Simulation summary

Calculations on RuBa4O6 (R-3c) with r2SCAN yield a site magnetic moment (max.) of 1.17 μB, a magnetisation μ0M of 0.00 T and an energy gain of the FM state over the most stable alternative spin configuration of -3 meV per magnetic atom.

Calculations on the (510) Ni7Si3 surface (C2/m) (ISPIN = 1) with r2SCAN yield a surface energy of 1.9 J m-2.

Calculations on the (100) CsBSe3 surface (P21/c) with r2SCAN yield a surface energy of 0.2 J m-2.

With r2SCAN, we obtain for ZnCa2Ba (P4mm) a site magnetic moment (max.) of 0.06 μB, a magnetisation μ0M of 0.00 T, an abs(P(EF)) of 31 % and an energy gain of the FM state over the most stable alternative spin configuration of 20 meV per magnetic atom.

Calculations on Ti12CaSr7O32 (Cm) with HSE06 yield a formation energy of -3.2 eV per atom.

With r2SCAN, we obtain for silicon monotelluride (Cmc21) a crystallographic density Dx of 4.30 g cm⁻³, an energy above the convex hull of competing phases of 75 meV atom⁻¹ and an atomization energy per atom of 3.50 eV per atom.

With r2SCAN, we obtain for the (100) TiBa2Si2O8 surface (P4bm) (remark: a learned potential puts a cut that couldn't be used 0.09 J/m² lower) an electron affinity at the semilocal level of 2.16 eV and a semi-local DFT ionization potential (IP) of 6.55 eV.

With G0W0@r2SCAN (with r2SCAN's spin-orbit coupling added), we obtain for ZnSrSe2 (I-42d) a calculated direct bandgap Eg,dir (G0W0 with SOC) of 2.66 eV and a calculated Eg,dir − Eg (G0W0+SOC) of 0.00 eV.